{"formula": "IrSi", "sg": "Pnma", "case": "W solute, rich limits set by the pure elements or spontaneous vacancies, ignoring other compounds", "xc": "r2SCAN meta-GGA", "remark": "this method missed its lab check; this route is in doubt", "equilibrium activation energy of diffusion by Ir vacancies, from its most stable site (Ir-rich) [eV]": 5.59, "equilibrium activation energy of diffusion by Ir vacancies, from its most stable site (Si-rich) [eV]": 3.32}
{"formula": "IrO2", "sg": "P4_2/mnm", "case": "Mn solute, rich limits set by the pure elements or spontaneous vacancies, ignoring other compounds", "xc": "optB86b-vdW on r²SCAN geometries", "remark": "the same calculation in r2SCAN missed its lab check; this route is in doubt", "equilibrium activation energy of diffusion by Ir vacancies, from its most stable site (Ir-rich) [eV]": 7.18, "equilibrium activation energy of diffusion by Ir vacancies, from its most stable site (O-rich) [eV]": 4.34}